Relaxed structures from a DFT study of an O vacancy near the interface of SiO2 on the polar faces of 4H-SiC

They can include metastable forms and reference structures, such as a clean host or a free molecule. Learned potentials proposed many of the starting structures, and made any amorphous part.

A reaction's end (C91H10O63Si120), relaxed in HSE06:
284
Lattice="11.0972 0 0 -0.4268 11.089 0 -0.8096 0.6209 25.9901" pbc="T T T"
C 4.034 4.646 0.498
C 3.156 7.644 0.64
C 7.952 1.063 0.736
C 4.922 1.647 0.652
C 0.956 5.313 0.731
C 6.136 6.872 0.713
C 8.259 9.043 0.714
C 10.836 0.128 0.772
C 1.871 2.393 0.772
C 10.003 3.063 0.795
C 7.017 3.904 0.778
C 9.174 6.083 0.8
C 0.171 8.304 0.813
C 5.294 9.83 0.792
C 2.304 10.579 0.772
Si 3.612 2.908 1.239
Si 2.735 5.866 1.178
Si 5.715 5.135 1.293
Si 4.861 8.101 1.346
Si 7.021 10.342 1.283
Si 1.444 0.675 1.393
Si 6.584 2.188 1.356
Si 0.594 3.592 1.395
Si 8.725 4.332 1.387
Si -0.238 6.597 1.441
Si 7.841 7.33 1.353
Si 1.882 8.835 1.355
Si 9.97 9.513 1.385
Si 4.022 11.057 1.37
Si 9.621 1.379 1.504
C 2.741 5.851 3.128
C 6.585 2.159 3.24
C 3.611 2.906 3.165
C 5.715 5.117 3.194
C 7.866 7.325 3.234
C 4.868 8.08 3.224
C 1.896 8.814 3.239
C 7.025 10.321 3.197
C 4.026 11.044 3.247
C 1.458 0.675 3.269
C 9.593 1.396 3.337
C 0.609 3.616 3.27
C 8.726 4.366 3.26
C -0.231 6.579 3.293
C 9.99 9.529 3.264
Si 5.3 3.393 3.845
Si 2.332 4.132 3.824
Si 4.439 6.347 3.826
Si 6.584 8.579 3.839
Si 6.162 0.436 3.866
Si 3.176 1.186 3.861
Si 0.201 1.902 3.927
Si 8.29 2.641 3.891
Si 10.435 4.851 3.894
Si 7.427 5.6 3.853
Si 1.489 7.079 3.854
Si 9.573 7.811 3.89
Si 3.598 9.315 3.871
Si 0.609 10.033 3.886
Si 8.717 10.758 3.903
C 5.307 3.382 5.743
C 2.339 4.127 5.733
C 7.436 5.597 5.743
C 4.449 6.345 5.727
C 1.489 7.075 5.747
C 6.585 8.568 5.736
C 6.165 0.419 5.755
C 3.179 1.175 5.761
C 0.195 1.899 5.798
C 8.291 2.634 5.77
C 10.437 4.851 5.77
C 9.579 7.809 5.77
C 3.602 9.306 5.762
C 0.616 10.031 5.777
C 8.719 10.756 5.781
Si 1.477 0.67 6.405
Si 9.573 1.397 6.387
Si 6.581 2.139 6.378
Si 3.608 2.894 6.387
Si 0.635 3.63 6.381
Si 8.723 4.362 6.372
Si 5.725 5.112 6.359
Si 2.759 5.845 6.382
Si -0.22 6.58 6.37
Si 7.86 7.329 6.362
Si 4.88 8.068 6.371
Si 1.903 8.799 6.39
Si 10.005 9.533 6.401
Si 7.011 10.279 6.398
Si 4.032 11.028 6.392
C 8.73 4.354 8.248
C 5.726 5.109 8.241
C -0.212 6.58 8.244
C 7.861 7.33 8.236
C 1.478 0.668 8.292
C 9.575 1.388 8.257
C 6.58 2.123 8.259
C 3.613 2.883 8.283
C 0.644 3.626 8.257
C 2.759 5.84 8.277
C 4.886 8.062 8.264
C 1.906 8.795 8.278
C 10.01 9.533 8.282
C 7.013 10.278 8.287
C 4.034 11.019 8.287
Si 10.04 3.101 8.85
Si 6.991 3.854 8.834
Si 9.162 6.111 8.822
Si 7.874 0.914 8.919
Si 4.883 1.649 8.939
Si 1.909 2.398 8.924
Si 4.034 4.606 8.915
Si 1.054 5.343 8.909
Si 6.163 6.828 8.887
Si 3.189 7.563 8.915
Si 0.198 8.298 8.901
Si 8.296 9.043 8.904
Si 5.309 9.781 8.923
Si 2.332 10.52 8.915
Si -0.665 11.263 8.909
C 10.056 3.082 10.709
C 6.986 3.839 10.683
C 9.165 6.111 10.668
C 7.881 0.914 10.828
C 1.911 2.402 10.826
C 4.042 4.602 10.819
C 1.057 5.334 10.815
C 6.168 6.822 10.781
C 3.197 7.561 10.818
C 0.197 8.288 10.788
C 8.298 9.038 10.797
C 5.313 9.777 10.826
C 2.331 10.517 10.801
C -0.667 11.266 10.799
C 4.883 1.643 10.864
Si 8.735 4.344 11.09
Si 1.475 0.668 11.406
Si 5.775 5.084 11.386
Si -0.253 6.55 11.39
Si 7.885 7.289 11.383
Si 1.901 8.791 11.417
Si 10.016 9.534 11.397
Si 7.024 10.27 11.447
Si 9.589 1.414 11.462
Si 6.608 2.155 11.452
Si 3.605 2.893 11.495
Si 0.607 3.613 11.455
Si 2.77 5.836 11.451
Si 4.905 8.052 11.465
Si 4.026 10.991 11.478
C 8.745 4.321 12.812
C 1.481 0.666 13.261
C 5.825 5.067 13.264
C -0.276 6.514 13.284
C 7.908 7.253 13.273
C 1.886 8.784 13.29
C 10.023 9.542 13.265
C 7.026 10.263 13.339
C 9.586 1.431 13.444
C 6.626 2.163 13.383
C 0.57 3.612 13.407
C 2.795 5.848 13.355
C 4.927 8.042 13.405
C 4.026 10.969 13.398
C 3.588 2.91 13.451
Si 10.199 4.778 13.839
Si 7.645 5.421 13.786
Si 9.606 7.793 13.832
Si 8.361 2.867 13.876
Si 4.569 6.285 13.924
Si 1.427 7.058 13.887
Si 0.625 10.033 13.881
Si 6.173 0.415 13.971
Si 3.167 1.137 13.953
Si 0.231 1.859 13.994
Si 5.353 3.401 13.956
Si 2.257 4.184 14.031
Si 6.674 8.505 13.964
Si 3.564 9.205 14.031
Si 8.736 10.745 13.954
C 8.726 4.396 15.129
H 1.259 7.129 15.333
O 9.559 7.892 15.459
O 0.683 10.203 15.524
O 6.057 0.422 15.587
O 2.962 1.022 15.582
O 5.506 3.608 15.586
O 2.021 4.471 15.646
O 4.834 6.149 15.55
O 7.005 8.509 15.592
O 8.746 10.444 15.581
O 0.438 1.643 15.653
O 3.344 8.945 15.651
Si 8.504 8.925 16.143
Si 1.543 0.532 16.213
H 8.711 4.437 16.214
Si 5.214 4.897 16.521
H 10.378 1.657 17.061
Si 2.425 5.143 17.07
O 2.464 6.754 17.053
Si 3.088 8.25 17.108
Si 6.204 0.718 17.155
O 7.398 1.79 17.331
O 3.9 4.587 17.405
O 6.327 5.214 17.646
O 8.785 8.774 17.699
O 4.841 1.373 17.762
O 4.534 8.192 17.811
O 1.246 11.482 17.812
O 9.962 1.394 17.891
O 6.107 10.376 17.858
O 2.065 9.077 18.052
O 1.511 4.618 18.291
Si 8.608 2.104 18.357
O 8.841 3.716 18.488
Si 5.611 9.044 18.647
Si 1.482 10.306 18.931
O 9.026 6.412 18.985
Si 8.407 7.923 19.025
O 6.79 8.012 19.041
Si 4.484 2.173 19.133
Si 5.963 4.936 19.239
O 2.924 2.591 19.271
O 5.422 3.432 19.361
Si 1.831 3.725 19.615
Si 8.839 4.909 19.626
O 0.072 10.059 19.663
O 8.149 1.417 19.751
H 4.999 5.901 19.763
O 4.913 9.563 19.995
O 0.412 3.109 20.091
O 7.299 4.936 20.156
O 2.525 10.604 20.153
O 4.9 1.163 20.313
O 9.022 8.713 20.272
Si 4.065 10.741 20.673
Si 10.089 9.768 20.828
O 2.374 4.66 20.855
Si -0.722 3.761 21.087
Si 8.647 1.211 21.267
O 9.287 11.078 21.345
O 9.426 2.581 21.67
O 1.091 6.804 21.733
H 6.83 6.129 21.931
O 7.42 6.882 21.952
Si 1.57 5.297 22.113
O -0.245 9.082 22.087
O 7.33 0.953 22.2
O 4.522 10.661 22.227
O 0.192 4.424 22.29
H 7.166 7.404 22.716
Si 0.211 7.702 22.759
Si 5.611 11.538 23.06
O 10.019 6.83 23.23
O 2.431 5.426 23.49
O 5.196 1.573 23.831
O 8.825 4.491 24.128
O 1.157 7.957 24.051
O 4.127 3.723 24.237
O 9.735 2.047 24.315
O 4.994 6.038 24.288
O 3.924 8.251 24.29
O 6.646 8.266 24.314
O 6.158 10.675 24.302
O 2.601 1.626 24.387
O 2.372 10.163 24.355
O 8.699 10.389 24.359
O -0.015 11.274 24.351
Si 9.599 5.905 24.476
Si 3.614 5.181 24.587
Si 4.067 2.225 24.756
Si 5.272 7.539 24.848
Si 2.43 8.613 24.788
Si 7.3 9.702 24.858
Si 1.481 11.361 24.922
Si 9.615 11.65 24.898
Si 8.788 3.142 25.058
O -0.103 5.674 25.312
O 7.435 2.162 25.351
O 8.56 6.796 25.359
H 0.978 3.02 25.668
H 6.231 4.505 25.673
H -0.656 8.88 25.709
H 4.455 10.462 25.69

A reaction's end (C91H10O63Si120), relaxed in HSE06:
284
Lattice="11.0972 0 0 -0.4268 11.089 0 -0.8096 0.6209 25.9901" pbc="T T T"
C 4.048 4.624 0.511
C 3.149 7.614 0.626
C 4.93 1.622 0.653
C 0.95 5.292 0.731
C 6.142 6.857 0.708
C 8.263 9.025 0.713
C 10.837 0.11 0.781
C 7.949 1.037 0.755
C 1.875 2.376 0.768
C 9.994 3.05 0.818
C 7.02 3.885 0.793
C 9.165 6.064 0.829
C 0.169 8.285 0.812
C 5.291 9.808 0.791
C 2.307 10.556 0.765
Si 3.619 2.887 1.238
Si 2.737 5.842 1.174
Si 5.723 5.124 1.302
Si 4.859 8.078 1.336
Si 1.883 8.813 1.348
Si 7.02 10.319 1.284
Si 1.449 0.657 1.39
Si 6.585 2.17 1.368
Si 0.594 3.572 1.399
Si 8.72 4.318 1.415
Si -0.24 6.58 1.448
Si 7.837 7.318 1.363
Si 9.97 9.496 1.388
Si 4.024 11.036 1.37
Si 9.62 1.358 1.519
C 2.74 5.838 3.125
C 6.584 2.149 3.248
C 3.613 2.893 3.164
C 5.717 5.109 3.2
C 7.863 7.318 3.242
C 4.865 8.068 3.218
C 1.896 8.802 3.234
C 7.024 10.309 3.199
C 4.026 11.032 3.246
C 1.46 0.664 3.267
C 9.593 1.384 3.347
C 0.611 3.605 3.272
C 8.724 4.355 3.279
C -0.231 6.569 3.297
C 9.99 9.518 3.266
Si 5.3 3.385 3.848
Si 2.334 4.122 3.824
Si 4.437 6.338 3.825
Si 6.58 8.569 3.84
Si 6.162 0.426 3.867
Si 3.177 1.176 3.861
Si 0.204 1.892 3.928
Si 8.289 2.63 3.9
Si 10.437 4.841 3.899
Si 7.426 5.593 3.862
Si 1.489 7.069 3.854
Si 9.571 7.801 3.893
Si 3.597 9.304 3.868
Si 0.611 10.023 3.884
Si 8.716 10.746 3.906
C 5.307 3.381 5.745
C 2.34 4.125 5.732
C 7.435 5.596 5.748
C 4.447 6.343 5.727
C 1.489 7.073 5.746
C 6.582 8.565 5.736
C 6.164 0.416 5.755
C 3.18 1.173 5.759
C 0.197 1.896 5.798
C 8.291 2.631 5.775
C 10.438 4.849 5.773
C 9.579 7.806 5.772
C 3.602 9.303 5.759
C 0.617 10.028 5.775
C 8.718 10.752 5.782
Si 1.479 0.668 6.404
Si 9.575 1.395 6.386
Si 6.579 2.138 6.378
Si 3.608 2.893 6.387
Si 0.638 3.629 6.38
Si 8.722 4.362 6.373
Si 5.722 5.112 6.361
Si 2.758 5.844 6.382
Si -0.22 6.579 6.37
Si 7.858 7.328 6.362
Si 4.878 8.067 6.371
Si 1.903 8.798 6.389
Si 10.006 9.531 6.399
Si 7.009 10.277 6.396
Si 4.032 11.026 6.39
C 8.729 4.363 8.246
C 5.723 5.116 8.241
C -0.212 6.586 8.243
C 7.859 7.337 8.234
C 1.48 0.673 8.289
C 9.576 1.395 8.253
C 6.578 2.13 8.256
C 3.613 2.888 8.283
C 0.646 3.633 8.254
C 2.758 5.845 8.277
C 4.884 8.067 8.263
C 1.907 8.8 8.277
C 10.011 9.538 8.279
C 7.011 10.283 8.284
C 4.033 11.024 8.283
Si 10.041 3.111 8.842
Si 6.99 3.862 8.831
Si 9.162 6.122 8.82
Si 7.873 0.923 8.909
Si 4.881 1.654 8.939
Si 1.91 2.405 8.922
Si 4.032 4.611 8.917
Si 1.053 5.351 8.909
Si 6.163 6.835 8.886
Si 3.188 7.569 8.916
Si 0.199 8.305 8.899
Si 8.295 9.05 8.899
Si 5.306 9.787 8.919
Si 2.333 10.526 8.915
Si -0.663 11.271 8.903
C 10.057 3.104 10.697
C 6.984 3.854 10.678
C 9.166 6.131 10.665
C 7.881 0.931 10.812
C 1.91 2.416 10.823
C 4.039 4.613 10.821
C 1.055 5.351 10.816
C 6.168 6.835 10.78
C 3.195 7.572 10.819
C 0.198 8.302 10.786
C 8.297 9.053 10.788
C 5.309 9.788 10.821
C 2.333 10.529 10.802
C -0.664 11.282 10.788
C 4.882 1.654 10.864
Si 8.735 4.363 11.079
Si 1.477 0.681 11.402
Si 9.593 1.438 11.437
Si 6.609 2.17 11.441
Si 5.773 5.098 11.384
Si -0.255 6.569 11.395
Si 7.885 7.307 11.381
Si 1.9 8.805 11.419
Si 10.017 9.551 11.383
Si 7.021 10.289 11.425
Si 3.602 2.904 11.498
Si 0.607 3.63 11.451
Si 2.768 5.849 11.454
Si 4.903 8.063 11.461
Si 4.027 11.003 11.485
C 8.745 4.352 12.8
C 10.021 9.571 13.245
C 1.484 0.684 13.254
C 5.823 5.085 13.262
C -0.283 6.544 13.297
C 7.905 7.278 13.276
C 1.882 8.803 13.295
C 7.024 10.294 13.306
C 9.594 1.473 13.396
C 6.629 2.186 13.365
C 0.571 3.639 13.396
C 2.792 5.864 13.358
C 4.924 8.057 13.401
C 4.032 10.984 13.415
C 3.586 2.922 13.456
Si 10.198 4.799 13.834
Si 7.644 5.443 13.782
Si 9.598 7.832 13.837
Si 8.365 2.89 13.853
Si 5.354 3.415 13.947
Si 4.566 6.298 13.926
Si 1.426 7.076 13.894
Si 6.668 8.542 13.938
Si 0.619 10.058 13.879
Si 8.736 10.804 13.885
Si 6.186 0.444 13.966
Si 3.164 1.147 13.969
Si 0.235 1.886 13.982
Si 2.254 4.198 14.035
Si 3.562 9.214 14.034
C 8.722 4.406 15.112
H 1.271 7.139 15.344
O 9.537 8 15.464
O 0.657 10.227 15.524
O 8.735 10.578 15.512
O 6.133 0.494 15.588
O 2.956 1.011 15.598
O 0.456 1.691 15.618
O 5.514 3.612 15.577
O 4.812 6.145 15.557
O 6.991 8.608 15.567
O 3.342 8.908 15.649
O 2.023 4.476 15.654
Si 8.484 9.08 16.074
Si 1.503 0.568 16.205
H 8.707 4.428 16.194
Si 5.199 4.886 16.519
Si 2.419 5.106 17.099
O 2.442 6.726 17.11
Si 3.095 8.216 17.107
Si 6.283 0.768 17.159
O 7.597 1.669 17.408
O 3.903 4.566 17.423
O 6.314 5.186 17.638
O 8.703 9.092 17.649
O 4.996 1.575 17.737
O 4.551 8.147 17.798
O 1.21 11.5 17.818
O 6.006 10.409 17.873
O 2.109 9.095 18.047
O 10.088 1.318 18.069
O 8.729 6.473 18.11
O 1.527 4.521 18.314
O 8.978 3.71 18.371
H -0.208 1.591 18.52
Si 8.741 2.099 18.454
Si 5.566 9.061 18.646
Si 8.377 7.933 18.711
Si 1.492 10.309 18.915
Si 8.894 5.159 19.073
O 6.815 8.124 19.063
Si 4.622 2.248 19.166
O 3.049 2.6 19.289
Si 6.066 5.007 19.265
O 5.546 3.505 19.527
Si 1.889 3.661 19.648
O 0.081 9.984 19.628
H 5.12 5.974 19.814
O 8.256 1.649 19.94
O 10.281 5.41 19.868
O 7.528 5.17 19.963
H -0.599 6.33 20.026
O 9.334 8.143 19.997
O 4.834 9.513 19.997
O 2.511 10.669 20.143
O 0.546 2.884 20.157
O 5.007 1.128 20.256
Si 10.069 9.43 20.659
Si 4.06 10.752 20.659
O 2.416 4.592 20.884
O 8.882 10.475 20.987
Si 8.735 0.878 21.275
H 9.422 3.866 21.272
Si -0.445 3.12 21.459
O 10.059 1.648 21.845
O 0.96 6.526 21.8
O -0.275 8.884 21.986
O 7.404 0.818 22.227
Si 1.622 5.095 22.206
O 4.513 10.669 22.213
O 0.497 3.946 22.531
Si 0.165 7.548 22.768
Si 5.632 11.494 23.064
O 9.919 6.754 23.232
O 2.505 5.425 23.524
O 5.24 1.565 23.809
O 1.14 7.888 24.014
O 8.775 4.453 24.144
O 4.151 3.688 24.251
O 5.05 5.996 24.316
O 3.918 8.187 24.28
O 6.663 8.244 24.298
O 2.336 10.098 24.335
O 8.687 10.398 24.35
O 6.131 10.636 24.327
O 2.646 1.565 24.372
O 9.738 2.061 24.371
O -0.017 11.272 24.353
Si 9.542 5.859 24.511
Si 3.672 5.152 24.619
Si 4.1 2.185 24.752
Si 5.3 7.514 24.831
Si 2.417 8.549 24.765
Si 7.301 9.671 24.852
Si 1.487 11.322 24.914
Si 9.615 11.646 24.908
Si 8.759 3.126 25.097
O -0.134 5.663 25.311
O 7.42 2.137 25.37
O 8.518 6.758 25.387
H 0.981 3.006 25.664
H 6.244 4.494 25.689
H -0.663 8.861 25.707
H 4.453 10.441 25.689
